At the PET-OMAD-S (machine-learned potential) level, InGa2PSb2 (space group Cm) shows a frequency of the lowest Γ-point optical mode (negative values denote imaginary frequencies) of 44.01 1/cm.
According to PET-OMAD-S (machine-learned potential), the lanthanum silver tin germanide LaAg2SnGe (space group I4mm) has a frequency of the lowest Γ-point optical mode (negative values denote imaginary frequencies) of 21.96 1/cm.
According to MACE-MPA-0 (machine-learned potential), the Ba-In-Ir-Sn compound BaIn2Ir4Sn4 (space group I-42m) has a frequency of the lowest Γ-point optical mode (negative values denote imaginary frequencies) of 52.63 1/cm.
According to GGA-PBEsol, sodium zinc arsenate (space group I-4) has a frequency of the lowest Γ-point optical mode (negative values denote imaginary frequencies) of 111.7 1/cm, a direction-averaged optical dielectric constant of 3.006, a n∞ (orientational average) of 1.734 and a birefringence (ne − no) of 0.025.
According to GGA-PBEsol, the barium tin telluride BaSn2Te3 (space group P-1) has a frequency of the lowest Γ-point optical mode (negative values denote imaginary frequencies) of -32.82 1/cm.
At the GGA-PBEsol level, W2IrRh (space group P4/mmm) shows a frequency of the lowest Γ-point optical mode (negative values denote imaginary frequencies) of 116.0 1/cm.
According to PET-OMAD-S+D3(BJ) (machine-learned potential), the beryllium cadmium telluride Be4CdTe5 (space group I-4m2) has a frequency of the lowest Γ-point optical mode (negative values denote imaginary frequencies) of 41.13 1/cm.
At the GGA-PBEsol level, the Ti-Pt-Cu compound TiPt2Cu (space group P4/mmm) shows a frequency of the lowest Γ-point optical mode (negative values denote imaginary frequencies) of 102.0 1/cm.